Computed values

A Cu_Al center in α-Al2O3 (defect charge -2, Cu relaxes away from the ideal site) was studied in PBEsol, where its distance from Cu to O (the 3 nearest O among the neighbors of Cu and of its starting site) equals 1.91 Å, its stretching force constant between Cu and O (the 3 nearest O among the neighbors of Cu and of its starting site) equals 8.2 eV/Å², its distance from Cu to O (the 4th to 6th nearest O among the neighbors of Cu and of its starting site) equals 2.54 Å and its stretching force constant between Cu and O (the 4th to 6th nearest O among the neighbors of Cu and of its starting site) equals 0.5 eV/Å².

Cu on In's site in bixbyite In2O3 (space group Ia-3) (S6-symmetric In site, neutral, 2 unpaired electrons) was studied in HSE06, where its distance from Cu to O (the 6 nearest O) equals 2.06 Å and its stretching force constant between Cu and O (the 6 nearest O) equals 1.8 eV/Å².

Within PBEsol, interstitial Cu in wurtzite ZnO (space group P63mc) (charge +1) is found to have a distance from Cu to O (the nearest O) of 1.80 Å, a stretching force constant between Cu and O (the nearest O) of 16.3 eV/Å², a distance from Cu to O (the 2nd nearest O) of 1.84 Å, a stretching force constant between Cu and O (the 2nd nearest O) of 12.9 eV/Å², a distance from Cu to Zn (the nearest Zn) of 2.28 Å and a stretching force constant between Cu and Zn (the nearest Zn) of 7.1 eV/Å².